MgSc2Au4In(11-20) surface (R-3m) (7.0 Å thick film) was studied in HSE06, where its work function equals 4.02 eV.

LaRh2(10-10) surface (P6_3/mmc) (4.6 Å thick film) was studied in rev-vdW-DF2, where its work function equals 2.91 eV.

Pt5Cu2Ga(1 0 0) surface (Pbam) (10.7 Å thick film) was studied in r²SCAN+SOC, where its work function equals 4.92 eV.

Within HISS, Ba2MgAu(11-20) surface (R3m) (14.2 Å thick film) is found to have a work function of 2.71 eV.

Within HSE06, a (100) surface slab of BaAuNiSn2 (film thickness ~9 Å, plane indexed on the ordered lattice) is found to have a work function of 3.73 eV.

Within rMS-RPBEl, B2 iron monosilicide(1 1 0) surface (9.7 Å thick film) is found to have a work function of 4.83 eV.

Within PBEsol, the (100) surface of La2Pt2Au (P4/mbm) (11.5 Å film) is found to have a work function of 3.18 eV.

Within r²SCAN, Sc4BBr3Cl2(0 1 0) surface (C2/m) (5.4 Å thick film) is found to have a work function of 2.69 eV.